NH<sub>2</sub>- and NH-covered beta-phase Si<sub>3</sub>N<sub>4</sub>(10-10) (4.5 and 4.5 per nm², respectively), surface Si atom (bonded to 3 N, and to O of the adsorbate; 1.8 Å below the adsorbate-free surface's top heavy atom) beside reacted atomic O (turned into H2NO (with NH2 from the slab, on Si)), coverage 0.76 per nm² by r2SCAN+rVV10 (remark: other products may be lower) → minimum bond distance r<sub>min</sub>(Si–N) 1.71 Å, largest bonded Si–N distance 1.72 Å, Si–O bond length to the adsorbate 1.67 Å